Q: What does DD-PBE0 on HSE06 geometries give for the C–N complex (C_O–N_O) in α-alumina (charge +2, spin 1/2, about C1 symmetry, nucleus: N with 1 C at 1.41 Å and 4 Al at 1.92 to 2.25 Å, part of the defect, 1.41 Å from the atom with the most spin)?
A: The a_iso(¹⁴N) is 2.08 MHz, the axial part b of the ¹⁴N hyperfine interaction (A∥ = a_iso + 2b) is 7.72 MHz, the ¹⁴N quadrupole coupling constant e²qQ/h is 2.82 MHz and the integrated spin magnetization in the atom's Voronoi volume is 0.137 electrons.

Task: estimate the r²SCAN result for an O atom (neighbours Ga at 1.80 Å (which has 4 O), Zn at 1.90 Å (3 O), Zn at 1.93 Å (4 O); 2.47 Å from the defect) at interstitial H (charge -1; as H on metal; nearest metals Zn at 1.6 Å, Zn at 1.7 Å, Zn at 2.4 Å, Zn at 2.8 Å and Ga at 3.5 Å) in a-Ga-Zn-O (cation ratio Ga:Zn = 2:1) (remark: not checked against measurements; a learned potential made the glass; usually not the lowest form at this charge; includes a lasting rearrangement of the glass; without the cell's charged background, about 0.2 eV higher per unit of positive charge; with the core hole its sign may differ).
Answer: initial-state ΔBE(O 1s) vs. the O mean in the defect-free film -0.38 eV and initial-state oxygen 1s core-electron binding energy minus that of the same atom without the defect -0.46 eV

Task: estimate the RPBE on rescaled rev-vdW-DF2 geometries result for one In atom filling a monovacancy 4.6 Å beneath the Pt(111) surface (remark: the same calculation in rev-vdW-DF2 missed its lab check on pure metals).
Answer: formation energy of substitutional In at the Pt site relative to InH3(g) − 3/2 H2(g) and Pt(s) -3.00 eV

Q: What does ωB97M-V//r2SCAN+rVV10 give for the etch step (*O)3Si(OH) + HI(g) → (*O)3SiI + H2O(g) (HI replacing OH) on α-cristobalite SiO2(101) with 4.9 Q3 silanols per nm² (A = 1.63 nm² per surface cell) (remark: r2SCAN+rVV10 missed its lab check on barriers)?
A: The reaction barrier with respect to the adsorbed reactant is 0.93 eV, the TS energy relative to separated reactants is 0.73 eV and the activation energy of the reverse reaction, measured from the adsorbed products is 0.81 eV.

Task: estimate the HSE06 (partly with r2SCAN force constants) + T-matrix and Boltzmann transport result for substitutional Ga on the Zr site in m-zirconia (charge state -1, free-carrier scattering neglected, defect concentration 1 × 10²⁰ cm⁻³, directionally averaged) (remark: the same calculation in r2SCAN missed its lab check on dopants that give free carriers; the defect's scattering is probably a little low; the host's anharmonic force constants fit less well than usual).
Answer: κ_lat at room temperature with the defect modeled as a pure force-constant perturbation 9.30 W m-1 K-1

Q: What does PBEsol ΔSCF on HSE06 geometries give for a Si atom (bonded to 4 O at 1.58 to 1.80 Å; 0.0 Å from the defect's centre; 1.5 Å into the amorphous SiO2 from the interface) at a Si dangling bond (backed by three O) (charge +1; 1.5 Å into the amorphous SiO2 from the interface) in a stack of SiO2 on Si(001) (model 2) (remark: atoms' shifts narrowly missed their lab check; one small model of the interface; the frozen core made Si's shifts 12% too large in test molecules; includes this model's interface dipole)?
A: The BE(Si 2p) − mean BE(Si 2p inside defect-free Si) is 4.39 eV, the ΔE_init(Si 2p) relative to the mean binding energy inside the defect-free Si is 2.68 eV and the Si 2p BE shift due to core-hole screening, relative to the mean line inside the Si in the absence of the defect is 1.71 eV.

Q: What does ωB97M-V/SMD//B3LYP-D4 with 12 explicit outer waters and a learned potential's vibrations give for the aqueous conversion of [Ba(C2H4NO2)(H2O)8]⁺ (tricapped trigonal prismatic, singlet, ligand bound by 1 carboxyl O) to [Ba(C2H4NO2)(H2O)7]⁺ (dodecahedral, singlet, ligand bound by 1 carboxyl O) (balanced by liquid water; ligand, in any protonation state: glycinate) (remark: not checked against measurements; unsure by about 10 kJ/mol)?
A: The standard Gibbs free energy change at 25 °C is 13.0 kJ mol⁻¹.

Task: estimate the r2SCAN+rVV10//rev-vdW-DF2 result for adsorbed CH2CH on Si-terminated NbSi2(10-12) (remark: the same calculation in rev-vdW-DF2 missed its lab check).
Answer: ΔE_f [CH4(g)/H2(g) reference] 1.55 eV

Q: What does ωB97X-D3(BJ) give for gaseous FeCl3 (name: iron trichloride)?
A: The harmonic frequency ω_1 (of 6 modes, lowest first) is 97 cm-1, the harmonic frequency ω_2 (of 6 modes, lowest first) is 108 cm-1, the harmonic frequency ω_3 (of 6 modes, lowest first) is 108 cm-1, the harmonic frequency ω_4 (of 6 modes, lowest first) is 377 cm-1, the harmonic frequency ω_5 (of 6 modes, lowest first) is 482 cm-1 and the harmonic frequency ω_6 (of 6 modes, lowest first) is 482 cm-1.

Task: estimate the HSE result for an adatom of Au on free-standing monolayer 1T-SnS2 (remark: not checked against measurements).
Answer: formation enthalpy of the neutral defect with respect to fcc Au 1.65 eV

Task: estimate the rev-vdW-DF2//r2SCAN+rVV10 result for H2 adsorbed on a full inhibitor layer of 3-hexyne (bound by hexyne → C6H9* + ½ H2; 3.2 per nm²) on bare Ru(0001) (1.57 nm² cell) (remark: r2SCAN+rVV10 missed its lab check on layers' densities and losses).
Answer: energy of molecular adsorption, with negative values meaning bound -0.06 eV

Task: estimate the rev-vdW-DF2 result for the conversion of adsorbed CH3N(CH2)CH2O and adsorbed oxygen into adsorbed CH3N(CH2)CHO and adsorbed OH on Cu(111) (remark: this method missed its lab check).
Answer: transition-state energy relative to the separately adsorbed reactants 0.48 eV

Task: estimate the rev-vdW-DF2 result for SiF4(ads) → SiF3(ads) + F(ads) on Si-terminated tetragonal WSi2(112) (remark: not checked against measurements).
Answer: Δ_rE for separately adsorbed species -1.05 eV

Q: What does HSE06 on r2SCAN+rVV10 geometries give for Pca21-phase Hf0.5Zr0.5O2 doped with 12.5% Al and 6.25% Ce (cation-site basis) and containing 3.12% compensating O vacancies (O-site basis) (zero pressure, single Hf13Zr13Al4Ce2O62 SQS realization, uniform (no nucleation or domain walls) switching through the tetragonal phase) (remark: not checked against measurements; the tetragonal structure is distorted; the reversed state isn't stable)?
A: The barrier to reach the tetragonal phase is 5.9 meV per formula unit.

Task: estimate the detailed balance with unit sticking on r2SCAN+rVV10//rev-vdW-DF2 result for SiCl4 adsorbed at the (011) face of PtSi with Si termination (axis convention b < a < c) (remark: the same calculation in rev-vdW-DF2 missed its lab check on binding energies).
Answer: base-10 logarithm of the desorption rate constant in s⁻¹ at 200 °C 11.6, base-10 logarithm of the desorption rate constant in s⁻¹ at 300 °C 12.2 and base-10 logarithm of the desorption rate constant in s⁻¹ at 400 °C 12.6

Task: estimate the GGA-PBEsol result for polar orthorhombic HfO2 (space group 29) with cation-site Fe at 12.5% and compensating O vacancies on 3.12% of the O sublattice (relaxed lattice parameters and positions (zero stress), one Hf28Fe4O62 SQS, no configurational averaging) (remark: not checked against measurements; the gap is narrow, which makes responses unsure).
Answer: one third of the trace of the optical dielectric tensor 5.44

Q: What does ωB97M-V//r2SCAN+rVV10 give for the etch step (*Ge)2GeF2 + HF(g) → (*Ge)GeF3 + *GeH (HF breaking the Ge-Ge back bond; once the site has reacted with 1 F2) on Si0.5Ge0.5(100)-(2×1) with its dimer atoms each bearing one F (A = 1.22 nm² per surface cell) (remark: r2SCAN+rVV10 missed its lab check on barriers; one random arrangement of the alloy)?
A: The reaction barrier with respect to the adsorbed reactant is 2.12 eV, the TS energy relative to separated reactants is 1.58 eV and the transition-state energy relative to the final state, E_TS − E_FS is 1.65 eV.

Task: estimate the r²SCAN result for monoclinic ZrO2 (P21/c) alloyed with Ti at 3.12% of the metal sites (relaxed lattice parameters and positions (zero stress), one Zr31TiO64 SQS, no configurational averaging) (remark: not checked against measurements).
Answer: ΔE vs. Pca2_1 -51.3 meV per formula unit

Q: What does r2SCAN+rVV10 give for a freestanding HfO2 membrane with (110) faces and 5 cation layers, derived from the monoclinic P21/c polymorph (pristine surface) (remark: not checked against measurements)?
A: The average bond length in cation layer 1 from the surface with the higher vacuum level is 2.040 Å, the average bond length in cation layer 2 from the surface with the higher vacuum level is 2.137 Å, the average bond length in cation layer 3 from the surface with the higher vacuum level is 2.118 Å, the average bond length in cation layer 4 from the surface with the higher vacuum level is 2.123 Å and the average bond length in cation layer 5 from the surface with the higher vacuum level is 2.063 Å.

Task: estimate the DD-PBE0 on HSE06 geometries result for the B–B complex (B_C–B_Si) in 4H-silicon carbide (4H polytype, charge -1, spin 1/2, on the hexagonal site of Si and the quasi-cubic site of C, about Cs symmetry, nucleus: Si with 4 C at 1.88 to 1.90 Å, 4.65 Å from the atom with the most spin, mean of 2 alike).
Answer: integrated spin magnetization in the atom's Voronoi volume 0.020 electrons

Q: What does HSE06 on r2SCAN geometries give for a Zn atom (bonded to 5 O at 1.92 to 2.22 Å) in amorphous multicomponent oxide with In, Ga and Zn cations in a mole ratio of 1:3:6 (defect-free quenched configuration #2) (remark: such values missed their lab check; a learned potential made the glass)?
A: The C_Q(⁶⁷Zn) is -15.3 MHz.

Q: What does LAK on r2SCAN geometries give for an O atom (of a hydroxyl; neighbours In at 2.14 Å (which has 6 O), Zn at 2.21 Å (6 O); H at 0.981 Å; 0.98 Å from the defect) at interstitial H (charge +1; as a hydroxyl; nearest metals Zn at 2.5 Å, Zn at 2.5 Å, In at 2.6 Å, In at 2.8 Å and In at 3.1 Å) in amorphous form of InGaZnO4 (remark: such values missed their lab check; a learned potential made the glass; includes a lasting rearrangement of the glass)?
A: The oxygen-17 quadrupolar coupling C_Q is 6.04 MHz and the η (EFG) is 0.86.

Task: estimate the ωB97M-V/SMD//B3LYP-D4 result for neutral aqueous hydrolysis of the Si-O bond in the HSQ model cluster SiH2(OSiH3)-OSiH3 (associative route in pure H₂O, 3 explicit waters in addition to the reactants) (remark: this method missed its lab check).
Answer: gas-phase electronic contribution to ΔG‡ at 25 °C 58.3 kJ mol⁻¹, continuum solvation contribution to the Gibbs energy of activation at 25 °C -27.9 kJ mol⁻¹, ZPE part of the Gibbs barrier (25 °C) -1.6 kJ mol⁻¹, thermal enthalpy term ΔH‡_therm of the Gibbs energy of activation at 25 °C -2.8 kJ mol⁻¹ and entropic contribution (−TΔS‡) to the Gibbs free energy of activation at 25 °C 50.1 kJ mol⁻¹

Task: estimate the r²SCAN result for an O atom (bonded to 4 In; 3.86 Å from the defect) at an O vacancy (charge +2; the missing O was bonded to 1 In, 2 Ga and 1 Zn; nearest metals In at 2.2 Å, Ga at 2.2 Å, Ga at 2.4 Å, Zn at 3.1 Å and Ga at 3.2 Å) in amorphous multicomponent oxide with In, Ga and Zn cations in a mole ratio of 4:2:3 (remark: not checked against measurements; a learned potential made the glass; the structure isn't a minimum in HSE06; without the cell's charged background, about 0.2 eV higher per unit of positive charge; with the core hole its sign may differ).
Answer: initial-state ΔBE(O 1s) vs. the O mean in the defect-free film 0.34 eV and initial-state oxygen 1s core-electron binding energy minus that of the same atom without the defect 0.00 eV